DFT results

| Formula | Space group | System | Functional | Remark | Result |
|---|---|---|---|---|---|
| Cs₃SO₄F | P4̄3m | - | MGGAC | - | electron effective mass m* 0.52 m_e |
| WAlO₄ (tungsten aluminum oxide) | Immm | at 15 GPa | r²SCAN | doubtful: the cells may differ in a second way, such as a distortion that only some of them made, so their differences needn't come from the stated change | DOS near E_F (about ±0.4 eV) 0.470 states/eV per atom |
| Ag2SnCl6 | R-3 | -1% biaxial strain in the (0001) plane | mTASK | - | calculated minimum vertical band gap 2.953 eV |
| paramontroseite VO₂ | - | -1% uniaxial strain along [001] | BEEF-vdW | - | net magnetization 0.33 μ_B/atom |
| Fe₆BSi₂ | P6̄2m | -1.5% biaxial strain in the (0001) plane | PBEsol+DMFT | - | largest paramagnetic-state d-shell local moment at long times 1.535 μ_B; largest instantaneous d-shell magnetic moment 2.138 μ_B; effective mass enhancement 3.481 |
| MnFeSe₂ (manganese iron selenide) | P4̄m2 | - | r2SCAN+rVV10 | - | net magnetization 1.02 μ_B/atom |
| ordered In₀.₅Al₀.₅Te | Cm | +3% uniaxial strain along [100] | GAM | doubtful: it relaxed to a cell whose proportions differ from the given one's by over 8% | V/N 39.4 Å3/atom |
| intermetallic CuInSn | F4̄3m | - | LDA | - | DOS near E_F (about ±0.2 eV) 0.349 states/eV per atom; Fermi velocity averaged over the Fermi surface 11.82 10⁵ m/s; G_VRH 24.38 GPa; Young's modulus (Voigt–Reuss–Hill average) 66.20 GPa; elastic stiffness c11 119.8 GPa; elastic stiffness c12 56.45 GPa |
| CaTiF₆ (calcium titanium fluoride) | R3̄ | - | LC-ωPBE | - | calculated energy band gap 12.91 eV |
| Pt₂PbSi₂ (platinum lead silicide) | P6₃/mmc | - | GGA-PBEsol | - | DOS near E_F (about ±0.2 eV) 0.344 states/eV per atom |
| intermetallic Ca₂Ir₂Al | Immm | -0.75% uniaxial strain along [001] | GGA-PBEsol | - | calculated energy band gap 0.00 eV |
| Y6ScInN8 | P2/m | +1.6% uniaxial strain along [100] | r²SCAN | - | lattice parameter along the a axis 6.023 angstrom; unit cell dimension b 3.402 angstrom; lattice constant c 11.20 angstrom; density ρ 5.910 g/cm3; mean distance to the closest neighbouring atom 2.392 angstrom; shortest Sc nearest-neighbour distance 2.328 angstrom |